Simulation summary

amorphous InGaZnO4 (cooled at 270 K/ps), 24 Zn atoms, defect-free, quenched sample 7 / HSE06 on r2SCAN geometries (remark: such values missed their lab check; a learned potential made the glass) / mean size of the quadrupole coupling C_Q of ⁶⁷Zn (over all) 19.6 MHz / mean size of the quadrupole coupling C_Q of ⁶⁷Zn (over the 15 bonded to 4 O) 21.9 MHz / mean size of the quadrupole coupling C_Q of ⁶⁷Zn (over the 7 bonded to 5 O) 14.3 MHz